| Crystal | Space group | Case | Functional | Result |
|---|---|---|---|---|
| Ag2Cd3I18Mg5 | P321 | (0001)-oriented surface | r2SCAN+rVV10 | surface energy 0.13 J/m2 |
| LiRhO2 | R-3m | temperature: 300 | Boltzmann equation in PET-MAD, on a structure that the potential relaxed and DFT didn't | mean lattice thermal conductivity at 300 K by the Boltzmann equation in a learned potential 6.14 W/(m K); lattice thermal conductivity in its best direction at 300 K by the Boltzmann equation in a learned potential 7.73 W/(m K); lattice thermal conductivity in its worst direction at 300 K by the Boltzmann equation in a learned potential 2.97 W/(m K); ratio of the best direction's lattice thermal conductivity to the worst's at 300 K by the Boltzmann equation in a learned potential 2.60; mean lattice thermal conductivity with one isotope of each element at 300 K by the Boltzmann equation in a learned potential 6.16 W/(m K); mean width of the phonons, as a share of their frequency, at 300 K by the Boltzmann equation in a learned potential 6.63 % |
| BaGa2La2O8Pb | P-1 | (011)-oriented surface | r2SCAN meta-GGA | ionization potential 4.78 eV |
| As2SeS2 | P21/c | - | r2SCAN+rVV10 | formation energy -0.17 eV/atom |